Calculated properties

Formula	Space group	Theory	Remark	Excess enthalpy over a mechanical mixture of P4mm WMoO$_{6}$ and P4mm TeMoO$_{6}$ [meV/atom]
WTeMo$_{2}$O$_{12}$	I4mm	SevenNet-l3i5 (machine-learned potential)	doubtful: the cell and its end members may not have kept one structure	-3.500